First-principles data

With HSE06, we obtain for Ti4VIn3 [I4/mmm] a calculated energy band gap of 0.00 eV.
Calculations on MnSiAl$_2$ [I4/mmm] with HSE06 (remark: doubtful) yield a frequency of the lowest Γ-point optical mode (negative values denote imaginary frequencies) of 167.5 cm-1.